{"compound": "InGaZnO4 with an amorphous structure", "system": "O atom (bonded to 2 In, 1 Ga and 1 Zn; to 3 In and 1 Ga without the defect; 2.83 Å from the defect) at an O vacancy holding one H (charge -1; as H on metal; the missing O was bonded to 2 In and 1 Zn; nearest metals In at 1.9 Å, Zn at 2.2 Å, In at 2.2 Å, Ga at 3.3 Å and Ga at 3.6 Å)", "method": "LAK on r2SCAN geometries", "remark": "such values missed their lab check; a learned potential made the glass; it may ionize in a larger cell; metals trap two of the electrons, and in HSE06 such forms are almost never as stable as charge +1; includes a lasting rearrangement of the glass", "electric quadrupole coupling constant C_Q of the O-17 nucleus [MHz]": 3.35}
{"compound": "SiO2(101) (α-cristobalite, OSiMe3: 2.4 nm⁻², OH: 2.4 nm⁻²)", "system": "O atom (in CH2O2; bonded to C, and to Si of the surface; accepting an H bond from O) of reacted HCOOH (turned into C2H5O2 (with CH3 from the slab, on Si)), adsorbate coverage of 0.61 per nm²", "method": "r2SCAN on r2SCAN+rVV10 geometries", "remark": "one of several forms of this termination; other products may be lower", "O Bader charge (ground state) [e]": -1.39, "net Bader charge of the core-ionized oxygen atom, core-hole charge included [e]": -0.80, "Bader electron gain ΔN of the adsorbate in response to core ionization (overestimates the transferred charge)": 0.35}